First-principles data

r²SCAN predicts that Ba$_{6}$AmCl$_{2}$F$_{12}$ in No. 174 has a sizes of spin moments (with spin-orbit coupling, Am) of 6.02 μB and a net spin moment (with spin-orbit coupling) of 6.87 μB per formula unit. r²SCAN gives Ba$_{2}$YRhO$_{6}$ in No. 225 a states at the Fermi level of 0.34 per eV per atom. r²SCAN predicts that Zr$_{6}$CO$_{2}$ in No. 162 has an electrons per atom (filled shells, Zr 4d) of 2.9, a band centre from the Fermi level (filled shells, Zr 4d) of -1.78 eV, an electrons per atom (filled shells, C 2p) of 3.3, a band centre from the Fermi level (filled shells, C 2p) of -3.17 eV, an electrons per atom (filled shells, O 2p) of 4.9 and a band centre from the Fermi level (filled shells, O 2p) of -6.66 eV. r²SCAN gives LiWSbO$_{6}$ in No. 60 an electrons per atom (filled shells, O 2p) of 4.9 and a band centre from the valence band top (filled shells, O 2p) of -2.27 eV. r²SCAN predicts that La$_{2}$NiPd in No. 11 has a width of hyperbolic range of 0.00 eV and a mean interband ε2 from 800 to 2500 nm of 22. r²SCAN gives Ca$_{3}$In$_{2}$O$_{6}$ in No. 26 a nearest neighbours (In–O) of 2.08 Å and a nearest neighbours (Ca–O) of 2.25 Å. r²SCAN gives Zr$_{3}$Mn$_{2}$Ga$_{6}$ in No. 59 a shear modulus of 72.7 GPa, a Young's modulus of 177 GPa, a Poisson ratio of 0.21, a density of 7.13 g/cm³, a hydrostatic bulk modulus of 103 GPa and a universal anisotropy index of 0.05. r²SCAN gives CaMgIn$_{6}$ in No. 123 a width of hyperbolic range of 0.00 eV and a mean interband ε2 from 800 to 2500 nm of 61.